r2SCAN+rVV10 run on Fr2PtP2 in Cmcm finished: electron density-of-states effective mass = 1.5 mₑ, effective DOS N_c (T = 300 K) = 4.8e+19 cm⁻³, spacing of the two lowest CBs = 0.41 eV, hole effective mass = 0.94 mₑ, hole density-of-states effective mass = 3.2 mₑ, N_V (300 K) = 1.4e+20 cm⁻³
r²SCAN run on PuAmO3 in Pnma finished: spontaneous magnetization = 1.65 T
r2SCAN+rVV10 run on NaLi2SbCl8 in P-1, #2 finished: effective electron mass along a direction 7° from [010] = 1.5 mₑ, conduction-band effective mass at 3° from the normal to the (001) plane = 2.2 mₑ, m_n* at 9° to the bc-plane normal = 4.7 mₑ
r2SCAN+rVV10 run on Cs2CrNp2Se6 in C2/m, #12 finished: total magnetic moment per atom = 0.91 μB per atom